Calculated properties

We ran HSE06 hybrid DFT on ⅔ F + ⅓ Br on the Si face of 3C-SiC(111) at +2.5% strain and found that its electron affinity is 5.80 eV.

When H-terminated diamond (111) under +3% strain is calculated with VASP (HSE06), the electron affinity is -1.12 eV.

When diamond (111) terminated with ⅓ ML each of F, NH2 and OLi under +3% strain is calculated with HSE06 hybrid DFT, the electron affinity is -2.41 eV.